| Crystal | Symmetry | Functional | Average distance between Cd and its 7 nearest neighbours [Å] | Average distance between Zn and its 7 nearest neighbours [Å] |
|---|---|---|---|---|
| CdZnSi2Ge2O10 | No. 5 | DFT (r2SCAN) | 2.386 | 2.282 |